With r2SCAN+U, we obtain for VLiNa$_{2}$Cl$_{6}$ (space group R3, rhombohedral) a magnetization of 0.11 T. Calculations on WVAs$_{4}$ (space group Cm, monoclinic) with r2SCAN (remark: metallic, and in good metals electrons carry most of the heat) yield a Pugh ratio (K/G) of 1.42, a longitudinal acoustic velocity of 5.49 km/s, a transverse elastic wave velocity v$_{t}$ of 3.31 km/s, an average sound velocity of 3.66 km/s, a Θ$_{D}$ of 427 K and a glass limit of κ$_{lat}$ of 1.0 W m-1 K-1.